Calculated properties

- zinc-blende gallium arsenide in F-43m, As-site O, neutral, 1 unpaired electron, O relaxed off the site, 1e20 defects/cm³: PBEsol (partly with r2SCAN force constants) + T-matrix and Boltzmann transport (remark: the same calculation in r2SCAN missed its lab check; leaves out scattering by the defect's spin or reorientation; rough, as it relaxed to another structure than r2SCAN's; that move may be an artifact of one k-point) phonon thermal conductivity at 200 K 33.3 W m⁻¹ K⁻¹, phonon thermal conductivity at 400 K 18.4 W m⁻¹ K⁻¹, phonon thermal conductivity at 600 K 12.6 W m⁻¹ K⁻¹
- cubic gallium phosphide, phosphorus vacancies, charge +3, no free-carrier scattering, 1e20 defects/cm³: r2SCAN + T-matrix and Boltzmann transport (remark: this method missed its lab check on dopants that give free carriers; the defect's scattering is probably a little low; a lower structure may have been missed; this charge state may not be the stable one) phonon thermal conductivity at 200 K 37.6 W m⁻¹ K⁻¹, phonon thermal conductivity at 400 K 22.2 W m⁻¹ K⁻¹, phonon thermal conductivity at 600 K 16.4 W m⁻¹ K⁻¹
- wurtzite zinc oxide in P6<sub>3</sub>mc, Zn-site Na, charge -1, no free-carrier scattering, 1e20 defects/cm³, averaged over directions: r2SCAN + T-matrix and Boltzmann transport (remark: this method missed its lab check on dopants that give free carriers; the defect's scattering is probably a little low) phonon thermal conductivity at 200 K 61.8 W m⁻¹ K⁻¹, phonon thermal conductivity at 400 K 28.8 W m⁻¹ K⁻¹, phonon thermal conductivity at 600 K 18.1 W m⁻¹ K⁻¹
- cubic diamond (carbon), substitutional Nb atom, charge -1, 2 unpaired electrons, no free-carrier scattering, 1e20 defects/cm³: PBEsol (partly with r2SCAN force constants) + T-matrix and Boltzmann transport (remark: the same calculation in r2SCAN missed its lab check on dopants that give free carriers; leaves out scattering by the defect's spin or reorientation; from a small supercell, whose images affect the defect strongly) phonon thermal conductivity at 200 K 631 W m⁻¹ K⁻¹, phonon thermal conductivity at 400 K 431 W m⁻¹ K⁻¹, phonon thermal conductivity at 600 K 385 W m⁻¹ K⁻¹
- corundum-type gallium oxide, Ga-site P, neutral, 1e20 defects/cm³, averaged over directions: PBEsol (partly with r2SCAN force constants) + T-matrix and Boltzmann transport (remark: the same calculation in r2SCAN missed its lab check) phonon thermal conductivity at 200 K 21.3 W m⁻¹ K⁻¹, phonon thermal conductivity at 400 K 9.93 W m⁻¹ K⁻¹, phonon thermal conductivity at 600 K 6.67 W m⁻¹ K⁻¹
- diamond cubic Si in Fd-3m, Zn on Si's site, neutral, 2 unpaired electrons, 1e20 defects/cm³: HSE06 (partly with r2SCAN force constants) + T-matrix and Boltzmann transport (remark: the same calculation in r2SCAN missed its lab check; leaves out scattering by the defect's spin or reorientation; rough, as its electronic state depends on the k-points) phonon thermal conductivity at 200 K 102 W m⁻¹ K⁻¹, phonon thermal conductivity at 400 K 56.4 W m⁻¹ K⁻¹, phonon thermal conductivity at 600 K 40.7 W m⁻¹ K⁻¹
- zinc-blende BP in F-43m, interstitial Cu, charge +1, no free-carrier scattering, 1e20 defects/cm³: PBEsol (partly with r2SCAN force constants) + T-matrix and Boltzmann transport (remark: the same calculation in r2SCAN missed its lab check on dopants that give free carriers) phonon thermal conductivity at 200 K 274 W m⁻¹ K⁻¹, phonon thermal conductivity at 400 K 139 W m⁻¹ K⁻¹, phonon thermal conductivity at 600 K 98.8 W m⁻¹ K⁻¹
- cubic AlSb (aluminum antimonide) in F-43m, Sb-site C, charge -1, no free-carrier scattering, 1e20 defects/cm³: r2SCAN + T-matrix and Boltzmann transport (remark: this method missed its lab check on dopants that give free carriers; the defect's scattering is probably a little low) phonon thermal conductivity at 200 K 33.6 W m⁻¹ K⁻¹, phonon thermal conductivity at 400 K 19.7 W m⁻¹ K⁻¹, phonon thermal conductivity at 600 K 14.2 W m⁻¹ K⁻¹
- cubic MgO (magnesium oxide) in Fm-3m, interstitial Ni atom, neutral, 1e20 defects/cm³: PBEsol (partly with r2SCAN force constants) + T-matrix and Boltzmann transport (remark: the same calculation in r2SCAN missed its lab check; rough, as an atom is too loosely held to be harmonic) phonon thermal conductivity at 200 K 35.3 W m⁻¹ K⁻¹, phonon thermal conductivity at 400 K 24.5 W m⁻¹ K⁻¹, phonon thermal conductivity at 600 K 17.6 W m⁻¹ K⁻¹
- 3C-silicon carbide in F-43m, C-site Mg, charge +4, Mg relaxed off the site, like an interstitial beside a vacancy, no free-carrier scattering, 1e20 defects/cm³: PBEsol (partly with r2SCAN force constants) + T-matrix and Boltzmann transport (remark: the same calculation in r2SCAN missed its lab check on dopants that give free carriers; the defect's scattering is probably a little low; may not be converged in the phonon mesh; from a small supercell, whose images affect the defect strongly) phonon thermal conductivity at 200 K 223 W m⁻¹ K⁻¹, phonon thermal conductivity at 400 K 132 W m⁻¹ K⁻¹, phonon thermal conductivity at 600 K 96.8 W m⁻¹ K⁻¹
- ZnInGaO4 in R3m, Ge on Ga's site, ordered model, charge +1, no free-carrier scattering, 1e20 defects/cm³, averaged over directions: HSE06 (partly with r2SCAN force constants) + T-matrix and Boltzmann transport (remark: the same calculation in r2SCAN missed its lab check on dopants that give free carriers; the defect's scattering is probably a little low; the real, disordered material conducts heat much less well) phonon thermal conductivity at 200 K 43.4 W m⁻¹ K⁻¹, phonon thermal conductivity at 400 K 17.5 W m⁻¹ K⁻¹, phonon thermal conductivity at 600 K 10.9 W m⁻¹ K⁻¹
- cubic boron nitride, B-site Zr, charge +1, no free-carrier scattering, 1e20 defects/cm³: HSE06 (partly with r2SCAN force constants) + T-matrix and Boltzmann transport (remark: the same calculation in r2SCAN missed its lab check on dopants that give free carriers; the defect's scattering is probably a little low; from a small supercell, whose images affect the defect strongly) phonon thermal conductivity at 200 K 343 W m⁻¹ K⁻¹, phonon thermal conductivity at 400 K 277 W m⁻¹ K⁻¹, phonon thermal conductivity at 600 K 250 W m⁻¹ K⁻¹